Calculated properties

Ca2ZnNSb (P4/mmm) by GGA-PBEsol -> lowest zone-center optical phonon frequency (negative if imaginary) 44.40 cm^-1
SrSc₂ZrO₆ (P3̄m1) by r²SCAN -> ΔH_f -3.56 eV per atom
MgZrGa₂ (P4/mmm) by GGA-PBEsol -> volume per atom 17.5 A^3/atom
Ta2MoPd (P4/mmm) by HSE -> ΔH_f -0.27 eV per atom
ordered Hg₀.₇₅Zn₀.₂₅Se₀.₇₅Te₀.₂₅ (R3m) by Stillinger-Weber (force field) -> stiffness matrix element C44 18.79 GPa, frequency of the highest optical mode at Γ in the computed cell 287.6 cm^-1, ν_VRH 0.333, polycrystalline longitudinal elastic wave velocity v_l 3.257 km/s, transverse acoustic velocity v_T in polycrystalline form 1.631 km/s, Debye temperature Θ_D from the average sound velocity 179.2 K
Ti₃Rh₂CoAl₃ (P6̄2m) by PBEsol+DMFT -> calculated energy gap 0.00 eV
SrSe₂ (C2/m) by GGA-PBEsol (remark: doubtful: the k-mesh, or the interpolation on it, may be too coarse) -> mean distance to the closest neighbouring atom 2.760 angstrom
PtSeS (P2/m) by rVV10 -> volume per atom 21.3 A^3/atom
AlP₃ (R3̄m) by PET-MAD-S 1.6 (machine-learned potential) -> lowest zone-center optical phonon frequency (negative if imaginary) 153.8 cm^-1
MoRuNiAl (F4̄3m) by HSE (remark: doubtful) -> ΔH_f -0.30 eV per atom
Ti₃CN₂ (Immm) by SCAN (remark: doubtful: it includes the strain energy of another functional's geometry) -> ΔH_f -1.70 eV per atom
Al3NAs2 (I-4m2), +1.5% uniaxial strain along [110], other dimensions held by r²SCAN -> E(ε) − E(0) 2.142 meV/atom, σ (uniaxial, tension positive) 2.602 GPa